With N12, we obtain for Cs3KAc4Cl16 (#166) (remark: doubtful: it includes the strain energy of another functional's geometry) a formation energy referenced to the Fd-3m phases of KAcCl4 and CsAcCl4 of -1.452 meV per atom.